Simulation summary

formula	space group	case	functional	calculated minimum direct energy gap [eV]	measured
ZrTeHI	R3m	-	rev-vdW-DF2	1.768	-
monoclinic CCl$_{3}$F$_{3}$Si	C2/m, No. 12	-	rVV10	5.766	-
orthorhombic lanthana	Pnma, No. 62	+0.5% biaxial strain parallel to (100)	DFT-HSE06	4.110	La2O3 (C-form, Ia-3): optical gap = 5.6 eV (film, onset of strong absorption, UV absorption edge)
RbGaBr6	P1	-	HSEsol	3.427	-